Simulation summary

DFT (r2SCAN) run on Ca₄CrN₄ (P1̄, #2) finished: average volume per atom = 15.1 Å3/atom
DFT (r2SCAN) run on hafnium monosilicide (HfSi) (Cmcm, #63) finished: elastic stiffness constant C11 = 247 GPa, elastic stiffness constant C12 = 75.0 GPa, elastic stiffness constant C13 = 135 GPa, elastic stiffness constant C22 = 362 GPa, elastic stiffness constant C23 = 75.6 GPa, elastic stiffness constant C33 = 274 GPa
DFT (r2SCAN) run on CuZn₅ (Cm, #8) finished: average volume per atom = 13.4 Å3/atom
DFT (r2SCAN) run on Sr₂NiScPO₃ (P4/nmm, #129) finished: spectral position of the reflectivity minimum = 480 nm, minimum reflectance of the dip = 13 %
r²SCAN+rVV10 run on Ni₂RhTe₆ (P3̄1m, #162) finished: DOS at the Fermi level (SOC included) = 0.39 per eV per atom
DFT (r2SCAN) run on indium tellurate (In₂TeO₆) (Pnnm, #58) finished: shear modulus G = 50.9 GPa, Young's modulus = 134 GPa, Poisson's ratio σ = 0.32, density ρ = 6.27 g/cm³, bulk modulus B = 108 GPa, A^U = 1.1
r²SCAN+U run on BiFe₂InO₆ (R3, #146) finished: CBM effective mass = 1.90 m_e
DFT (r2SCAN) run on Hf4AuAl3 (Pmm2) finished: ħω_p = 4.15 eV, √⟨v_F²⟩ = 4.31 ×10⁵ m/s, interconnect figure of merit ρλ = 13.2 ×10⁻¹⁶ Ω m², minimum plasma frequency = 2.37 eV, maximum plasma frequency = 5.81 eV, resistivity scaling figure of merit ρλ for the best axis = 7.18 ×10⁻¹⁶ Ω m²
DFT (r2SCAN) run on Ni₂HfAl (P6₃/mmc, #194) finished: spectral position of the reflectivity minimum = 600 nm, minimum reflectance of the dip = 40 %
r²SCAN+rVV10 run on Ag₄Sn₃Se₈ (R3̄m, #166) finished: bulk modulus B_0 = 61 GPa
r²SCAN+U run on Na2Co5Mo4O16Cl4 (P-1) finished: average Bader charge of Na = 0.91 e, average Bader charge of Co = 1.44 e, average Bader charge of Mo = 2.77 e, average Bader charge of O = -1.08 e, average Bader charge of Cl = -0.72 e
DFT (r2SCAN) run on Ti8PdSn2 (C2/m) finished: Ti 3d projected DOS at the Fermi level (states/eV per Ti atom) = 0.94, Pd 4d projected DOS at the Fermi level (states/eV per Pd atom) = 0.42, Sn 5s projected DOS at the Fermi level (states/eV per Sn atom) = 0.051, Sn 5p projected DOS at the Fermi level (states/eV per Sn atom) = 0.17
r²SCAN+rVV10 run on CsTl₂LaBr₆ (R3, #146) finished: calculated E_g^dir = 3.78 eV, calculated E_g (with SOC) = 3.55 eV
DFT (r2SCAN) run on PdTeS (C2/m, #12) finished: elastic stiffness constant C44 = 20.8 GPa, elastic stiffness constant C55 = 16.5 GPa, elastic stiffness constant C66 = 37.0 GPa, elastic stiffness constant C15 = 11.1 GPa, elastic stiffness constant C25 = 7.5 GPa, elastic stiffness constant C35 = 4.4 GPa
DFT (r2SCAN) run on V₂MnNi₉ (P4/mmm, #123) finished: magnetization M = 0.44 Bohr magnetons per atom
DFT (r2SCAN) run on Mg₈Ir₂Sn (Immm, #71) finished: real part of the dielectric function at 633 nm = -3.3, imaginary dielectric function ε_2(633 nm) = 17